(100) In2BaTe4 surface (space group P4/nbm, #125), film 12.7 angstroms in thickness by HSE12 => calculated band-gap energy 2.20 eV
SiO2 (space group C2/m, #12), Ge-for-O substitution (Ge_O) (site 8 of 8), 1 of 24 replaced by HSE06 => substitution energy E_sub 7.59 eV